Calculated properties

A neutral Ge vacancy in GeSi$_2$O$_6$ (space group C2/c) (Ge-rich conditions) was studied in r2SCAN, where its formation energy equals 9.87 eV. A neutral Te vacancy in La2InTe (space group R-3m) (Te-rich) was studied in r2SCAN+rVV10, where its formation energy equals 4.62 eV. A neutral S vacancy in Bi2CdS4 (space group R-3m) (S-rich) was studied in HSE06+D3, where its formation energy equals 2.07 eV. Within r2SCAN, a neutral N vacancy in YZr$_2$N$_3$ (space group Immm) (N-rich conditions) is found to have a formation energy of 3.72 eV. A neutral O vacancy in cubic perovskite KTaO$_3$ (O-rich conditions) was studied in r2SCAN, where its formation energy equals 6.06 eV. Within r2SCAN, a neutral Cu vacancy in K2Cu2ThTe4 (space group C2/m) (Cu-rich) is found to have a formation energy of 0.34 eV. A neutral O vacancy in Ba2NbO4 (space group I4/mmm) (O-rich) was studied in r2SCAN, where its formation energy equals 6.30 eV. A neutral Al vacancy in SrAl$_2$O$_4$ (space group P2$_1$) (Al-rich conditions) was studied in r2SCAN, where its formation energy equals 12.44 eV. A neutral Ga vacancy in Sc$_4$Pt$_3$Ga (space group R-3m) (Ga-rich conditions) was studied in r2SCAN, where its formation energy equals 1.13 eV. A neutral Os vacancy in B2 TiOs (space group Pm-3m) (Os-rich) was studied in r2SCAN, where its formation energy equals 2.78 eV. Within HSE06, a neutral O vacancy in Ba$_2$ZnTeO$_6$ (space group Fm-3m) (O-rich conditions) is found to have a formation energy of 2.92 eV. A neutral Sc vacancy in Sc$_6$Au$_5$Zn (space group Cmmm) (Sc-rich conditions) was studied in r2SCAN, where its formation energy equals 2.02 eV. Within r2SCAN, a neutral Zn vacancy in Sr$_2$RhZn (space group R3m) (Zn-rich conditions) is found to have a formation energy of 1.41 eV. Within r2SCAN, a neutral O vacancy in LiNi9O10 (space group P-1) (O-rich) is found to have a formation energy of 2.70 eV. A neutral Al vacancy in Ti6Rh7Al16 (space group Fm-3m) (Al-rich) was studied in r2SCAN, where its formation energy equals 2.43 eV. Within r2SCAN+rVV10, a neutral Ag vacancy in AgAlTeS (space group Cc) (Ag-rich conditions) is found to have a formation energy of 0.75 eV. A neutral S vacancy in wurtzite-stannite Cu$_2$HgSiS$_4$ (S-rich conditions) was studied in r2SCAN+rVV10, where its formation energy equals 2.08 eV. Within r2SCAN, a neutral Be vacancy in Ca2BeN2 (space group P21/c) (Be-rich) is found to have a formation energy of 4.51 eV. A neutral Ti vacancy in Ca$_2$La$_2$MgTi$_3$O$_{12}$ (space group P1) (Ti-rich conditions) was studied in r2SCAN, where its formation energy equals 13.71 eV. A neutral N vacancy in ZnGa$_2$SiN$_4$ (space group I-42m) (N-rich conditions) was studied in r2SCAN, where its formation energy equals 4.70 eV. Within r2SCAN, a neutral Cu vacancy in Ir4Cu2B3 (space group Amm2) (Cu-rich) is found to have a formation energy of 0.93 eV. Within r2SCAN+rVV10, a neutral Cu vacancy in CuIn$_3$P$_2$Te$_2$ (space group P-4m2) (Cu-rich conditions) is found to have a formation energy of 0.22 eV. Within r2SCAN, a neutral S vacancy in MgCd$_3$S$_4$ (space group P-4m2) (S-rich conditions) is found to have a formation energy of 3.01 eV. A neutral O vacancy in Y3GaO6 (space group Cmc21) (O-rich) was studied in HSE06, where its formation energy equals 4.85 eV.